r²SCAN+rVV10 predicts that C<sub>8</sub>H<sub>5</sub>Cl<sub>2</sub>NO<sub>2</sub>S<sub>4</sub> in P-1 has a V<sub>zz</sub> at the N nucleus of -13.2 ×10²¹ V/m², a η of the EFG at N of 0.09, an unsigned quadrupole coupling constant (QCC) of N of 6.54 MHz and a position of the highest-frequency peak in the nitrogen NQR spectrum of 5.04 MHz.
DFT (r2SCAN) predicts that K<sub>3</sub>Pd<sub>3</sub>P<sub>2</sub> in R-3m has a V<sub>zz</sub> at the P nucleus of -2.61 ×10²¹ V/m² and a η of the EFG at P of 0.00.
r²SCAN+rVV10 predicts that Ga<sub>4</sub>Sb<sub>3</sub>As in P-43m has a V<sub>zz</sub> at the Ga nucleus of 0.84 ×10²¹ V/m², a η of the EFG at Ga of 0.00, an unsigned quadrupole coupling constant (QCC) of Ga of 3.49 MHz, a position of the highest-frequency peak in the gallium NQR spectrum of 1.74 MHz, a V<sub>zz</sub> at the Sb nucleus of -2.65 ×10²¹ V/m² and a η of the EFG at Sb of 0.00.
DFT (r2SCAN) gives SrPd4SbAs2 in P4/mmm a V<sub>zz</sub> at the Sr nucleus of -1.66 ×10²¹ V/m², a η of the EFG at Sr of 0.00, an unsigned quadrupole coupling constant (QCC) of Sr of 12.2 MHz, a position of the highest-frequency peak in the strontium NQR spectrum of 2.04 MHz, a V<sub>zz</sub> at the Sb nucleus of 7.23 ×10²¹ V/m² and a η of the EFG at Sb of 0.00.
DFT (r2SCAN) gives CoPt12In3 in P4/mmm a V<sub>zz</sub> at the Co nucleus of -3.71 ×10²¹ V/m², a η of the EFG at Co of 0.00, an unsigned quadrupole coupling constant (QCC) of Co of 37.7 MHz and a position of the highest-frequency peak in the cobalt NQR spectrum of 8.07 MHz.
DFT (r2SCAN) predicts that HfTiAg<sub>2</sub> in P4mm has a V<sub>zz</sub> at the Hf nucleus of 12.5 ×10²¹ V/m², a η of the EFG at Hf of 0.00, an unsigned quadrupole coupling constant (QCC) of Hf of 1018 MHz, a position of the highest-frequency peak in the hafnium NQR spectrum of 218 MHz, a V<sub>zz</sub> at the Ti nucleus of 2.48 ×10²¹ V/m² and a η of the EFG at Ti of 0.00.
DFT (r2SCAN) predicts that Mg<sub>7</sub>Bi in Fm-3m has a V<sub>zz</sub> at the Bi nucleus of 0.00 ×10²¹ V/m².
DFT (r2SCAN) predicts that Na2LaBiO4 in P2/m has a V<sub>zz</sub> at the La nucleus of 14.0 ×10²¹ V/m², a η of the EFG at La of 0.18, an unsigned quadrupole coupling constant (QCC) of La of 70.0 MHz, a position of the highest-frequency peak in the lanthanum NQR spectrum of 14.9 MHz, a V<sub>zz</sub> at the Bi nucleus of 8.70 ×10²¹ V/m² and a η of the EFG at Bi of 0.60.
r²SCAN+rVV10 predicts that Na<sub>6</sub>Ge<sub>2</sub>Se<sub>7</sub> in C2/c has a V<sub>zz</sub> at the Ge nucleus of 4.27 ×10²¹ V/m², a η of the EFG at Ge of 0.27, an unsigned quadrupole coupling constant (QCC) of Ge of 20.2 MHz and a position of the highest-frequency peak in the germanium NQR spectrum of 3.35 MHz.
DFT (r2SCAN) predicts that Sr<sub>2</sub>CeTa<sub>2</sub>N<sub>6</sub> in I4/mmm has a V<sub>zz</sub> at the Sr nucleus of -0.59 ×10²¹ V/m², a η of the EFG at Sr of 0.00, an unsigned quadrupole coupling constant (QCC) of Sr of 4.32 MHz, a position of the highest-frequency peak in the strontium NQR spectrum of 0.720 MHz, a V<sub>zz</sub> at the Ce nucleus of -0.88 ×10²¹ V/m² and a η of the EFG at Ce of 0.00.
DFT (r2SCAN) predicts that Sc<sub>2</sub>Ni<sub>6</sub>B in R-3m has a V<sub>zz</sub> at the Sc nucleus of -0.55 ×10²¹ V/m², a η of the EFG at Sc of 0.00, an unsigned quadrupole coupling constant (QCC) of Sc of 2.93 MHz, a position of the highest-frequency peak in the scandium NQR spectrum of 0.628 MHz, a V<sub>zz</sub> at the Ni nucleus of 1.63 ×10²¹ V/m² and a η of the EFG at Ni of 0.60.
r²SCAN+U gives Pb<sub>2</sub>ZnCoO<sub>6</sub> in R3 a V<sub>zz</sub> at the Zn nucleus of 2.89 ×10²¹ V/m², a η of the EFG at Zn of 0.00, an unsigned quadrupole coupling constant (QCC) of Zn of 8.53 MHz, a position of the highest-frequency peak in the zinc NQR spectrum of 2.56 MHz, a V<sub>zz</sub> at the Co nucleus of 10.0 ×10²¹ V/m² and a η of the EFG at Co of 0.00.
DFT (r2SCAN) gives GaNpO4(OH)2 in P-1 a V<sub>zz</sub> at the Ga nucleus of -10.3 ×10²¹ V/m², a η of the EFG at Ga of 0.25, an unsigned quadrupole coupling constant (QCC) of Ga of 42.5 MHz, a position of the highest-frequency peak in the gallium NQR spectrum of 21.5 MHz, a V<sub>zz</sub> at the Np nucleus of -57.8 ×10²¹ V/m² and a η of the EFG at Np of 0.41.
DFT (r2SCAN) predicts that SrPt<sub>3</sub>O<sub>4</sub> in Pm-3n has a V<sub>zz</sub> at the Sr nucleus of 0.00 ×10²¹ V/m², a V<sub>zz</sub> at the O nucleus of -15.6 ×10²¹ V/m², a η of the EFG at O of 0.00, an unsigned quadrupole coupling constant (QCC) of O of 9.66 MHz and a position of the highest-frequency peak in the oxygen NQR spectrum of 2.90 MHz.
DFT (r2SCAN) predicts that BiPdIrO<sub>6</sub> in P4<sub>2</sub>nm has a V<sub>zz</sub> at the Bi nucleus of 18.0 ×10²¹ V/m², a η of the EFG at Bi of 0.00, an unsigned quadrupole coupling constant (QCC) of Bi of 183 MHz and a position of the highest-frequency peak in the bismuth NQR spectrum of 30.5 MHz.
r²SCAN+rVV10 predicts that PbGdAgTe3 in P21/m has a V<sub>zz</sub> at the Ag nucleus of 0.73 ×10²¹ V/m², a η of the EFG at Ag of 0.14, a V<sub>zz</sub> at the Pb nucleus of -10.9 ×10²¹ V/m², a η of the EFG at Pb of 0.23, a V<sub>zz</sub> at the Gd nucleus of -3.45 ×10²¹ V/m² and a η of the EFG at Gd of 0.64.
DFT (r2SCAN) predicts that YMn4S8 in R-3m has a V<sub>zz</sub> at the Y nucleus of -6.31 ×10²¹ V/m² and a η of the EFG at Y of 0.00.
DFT (r2SCAN) predicts that RhZnIn<sub>2</sub> in P6<sub>3</sub>/mmc has a V<sub>zz</sub> at the In nucleus of -4.51 ×10²¹ V/m², a η of the EFG at In of 0.00, an unsigned quadrupole coupling constant (QCC) of In of 84.2 MHz and a position of the highest-frequency peak in the indium NQR spectrum of 14.0 MHz.
r²SCAN+U predicts that Ba<sub>2</sub>CaCuSb<sub>2</sub>F<sub>14</sub> in C2/c has a V<sub>zz</sub> at the Ba nucleus of -8.77 ×10²¹ V/m², a η of the EFG at Ba of 0.75, an unsigned quadrupole coupling constant (QCC) of Ba of 50.1 MHz, a position of the highest-frequency peak in the barium NQR spectrum of 27.3 MHz, a V<sub>zz</sub> at the Ca nucleus of -2.33 ×10²¹ V/m² and a η of the EFG at Ca of 0.69.
DFT (r2SCAN) predicts that Mg<sub>2</sub>AlSn in P2<sub>1</sub>/m has a V<sub>zz</sub> at the Al nucleus of -0.88 ×10²¹ V/m², a η of the EFG at Al of 0.53, an unsigned quadrupole coupling constant (QCC) of Al of 3.11 MHz, a position of the highest-frequency peak in the aluminum NQR spectrum of 0.890 MHz, a V<sub>zz</sub> at the Sn nucleus of 5.28 ×10²¹ V/m² and a η of the EFG at Sn of 0.85.
DFT (r2SCAN) gives GdPdTl in P-62m a V<sub>zz</sub> at the Gd nucleus of 3.02 ×10²¹ V/m², a η of the EFG at Gd of 0.72, an unsigned quadrupole coupling constant (QCC) of Gd of 92.8 MHz, a position of the highest-frequency peak in the gadolinium NQR spectrum of 50.2 MHz, a V<sub>zz</sub> at the Tl nucleus of -11.9 ×10²¹ V/m² and a η of the EFG at Tl of 0.20.
DFT (r2SCAN) gives FeNi<sub>5</sub>Sb in P4/mmm a V<sub>zz</sub> at the Fe nucleus of -1.42 ×10²¹ V/m², a η of the EFG at Fe of 0.00, a V<sub>zz</sub> at the Sb nucleus of -9.61 ×10²¹ V/m², a η of the EFG at Sb of 0.00, an unsigned quadrupole coupling constant (QCC) of Sb of 126 MHz and a position of the highest-frequency peak in the antimony NQR spectrum of 37.9 MHz.
DFT (r2SCAN) predicts that La<sub>2</sub>AgGaS<sub>5</sub> in Cmc2<sub>1</sub> has a V<sub>zz</sub> at the Ag nucleus of 2.29 ×10²¹ V/m², a η of the EFG at Ag of 0.55, a V<sub>zz</sub> at the Ga nucleus of -1.19 ×10²¹ V/m², a η of the EFG at Ga of 0.41, an unsigned quadrupole coupling constant (QCC) of Ga of 4.90 MHz and a position of the highest-frequency peak in the gallium NQR spectrum of 2.52 MHz.
r²SCAN+rVV10 predicts that ZnPdBr<sub>6</sub> in C2/m has a V<sub>zz</sub> at the Zn nucleus of 1.12 ×10²¹ V/m², a η of the EFG at Zn of 0.29, an unsigned quadrupole coupling constant (QCC) of Zn of 3.30 MHz and a position of the highest-frequency peak in the zinc NQR spectrum of 0.975 MHz.